Calculated properties

DFT-PBEsol run on SbInO3 in Pnma, +2.4% shear strain between [010] and [001] finished: calculated band gap = 1.7 eV
DFT-PBEsol run on zinc selenide in P42/mnm, -0.75% equibiaxial strain in (100) finished: conduction-band effective mass = 0.11 m0; vs measured: unstrained ZnSe (F-43m): electron mass = 0.14 m_e (298 K)